First-principles data

Task: estimate the r2SCAN meta-GGA result for stannite-type copper cobalt germanium sulfide.
Answer: C11 115 GPa, C12 71.5 GPa, C13 66.5 GPa, C33 115 GPa, C44 50.3 GPa and C66 55.9 GPa

Task: estimate the r2SCAN meta-GGA result for Ti4PS5 (#12).
Answer: mean Ti Bader volume 9.2 Å³, mean P Bader volume 20.9 Å³ and mean S Bader volume 24.2 Å³

Q: What does HSE06 hybrid DFT give for KBr·H2O (Pmma)?
A: The computed bandgap is 5.7 eV.

Task: estimate the r2SCAN+U result for InGa2NpI6 (#146).
Answer: Np spin moment magnitude (with SOC) 3.74 μB and net spin moment μ_S from a spin-orbit calculation 3.89 μB per formula unit

Task: estimate the r2SCAN meta-GGA result for MnFePd3 (#12).
Answer: mean Mn Bader volume 10.9 Å³, mean Fe Bader volume 11.3 Å³ and mean Pd Bader volume 16.6 Å³

Q: What does r2SCAN meta-GGA give for BaIrZnGa2 (#123)?
A: The bulk modulus B is 84 GPa.

Task: estimate the r2SCAN meta-GGA result for La3Rh6Ge5 (#59).
Answer: cell volume per atom 19 A^3/atom

Q: What does r2SCAN+rVV10 give for Cd3AsCl3 (Pnma)?
A: The energy above hull (E_hull) is 11 meV per atom, the cohesive energy of the solid is 2.53 eV per atom and the ρ_calc is 4.61 g cm⁻³.

Q: What does r2SCAN+rVV10 give for TaNiSe3 (Ama2)?
A: The ρλ product along the least favorable axis is 91.8 ×10⁻¹⁶ Ω m².

Task: estimate the r2SCAN meta-GGA result for K3Na2LiTeO6 (Cc).
Answer: hole effective mass m_h* at 19° from [100] 5.1 m₀, m_h at 19° to the (001) plane normal 12 m₀ and effective mass of holes in the b direction 39 m₀

Q: What does r2SCAN+rVV10 give for KBaPSe4 (#62)?
A: The effective mass of holes in the b direction is 0.38 m₀, the m_h* along a is 2.6 m₀ and the m_h* along c is 5.0 m₀.

Task: estimate the r2SCAN+U result for KHg2UCl6 (#225).
Answer: cell volume per atom 36 A^3/atom

Q: What does r2SCAN meta-GGA give for La2IrIn (#63)?
A: The NN Ir–In separation is 2.84 Å and the NN La–Ir separation is 2.84 Å.

Task: estimate the r2SCAN+U result for ferric molybdate (#2).
Answer: bulk/shear modulus ratio 1.90, longitudinal acoustic velocity 4.70 km s⁻¹, shear-wave speed c_s 2.61 km s⁻¹, Debye sound velocity v_D 2.91 km s⁻¹, θ_D 353 K and minimum lattice thermal conductivity 0.92 W/mK
Experimentally, Fe2Mo3O12 (P21/c) has a Debye temperature of 250 K (Mossbauer).

Q: What does r2SCAN meta-GGA give for Ba2Ag6Ga3 (#189)?
A: The gallium 4p occupation number per atom is 2.7 and the Ga 4p-band center vs. E_F (occupied states) is -2.07 eV.

Q: What does r2SCAN meta-GGA give for Rh5Ge2As (#55)?
A: The cell volume per atom is 14 A^3/atom.

Task: estimate the r2SCAN meta-GGA result for KPdPu2S4 (Cmcm).
Answer: cell volume per atom 24 A^3/atom

Task: estimate the HSE06 hybrid DFT result for BiIn2SbO8 (Cmmm).
Answer: computed minimum direct band gap 1.33 eV, computed energy gap including spin-orbit interaction 1.37 eV and computed direct gap E_g,dir with spin-orbit coupling included 1.37 eV

Task: estimate the r2SCAN+U result for Pb2MgPuO6 (#14).
Answer: energy above hull (E_hull) 136 meV per atom and ρ_calc 9.19 g cm⁻³

Q: What does r2SCAN+U give for Mn4OF6 (P42/nmc)?
A: The energy above hull (E_hull) is 4 meV per atom and the ρ_calc is 4.39 g cm⁻³.

Task: estimate the r2SCAN meta-GGA result for La2Mg4IrAu (#38).
Answer: bulk modulus B 61 GPa

Q: What does r2SCAN+U give for CaFeO(AsO4) (#19)?
A: The NN As–O separation is 1.68 Å, the NN Fe–O separation is 1.87 Å and the NN Ca–O separation is 2.27 Å.

Q: What does r2SCAN+rVV10 give for TcC5O5Br (Pnma)?
A: The energy above hull (E_hull) is 200 meV per atom, the cohesive energy of the solid is 5.86 eV per atom and the ρ_calc is 2.67 g cm⁻³.

Task: estimate the r2SCAN meta-GGA result for LaNiRhZn (R3m).
Answer: mean La Bader volume 22.8 Å³, mean Ni Bader volume 16.3 Å³, mean Rh Bader volume 21.6 Å³ and mean Zn Bader volume 16.0 Å³